First-principles data

Cl diffusion along the Σ11 (113)[1-10] symmetric tilt grain boundary in fcc Ag | RPBE (remark: the same calculation in r2SCAN missed its lab check) | energy of the segregated solute minus that at its most stable site in bulk Ag: -0.19 eV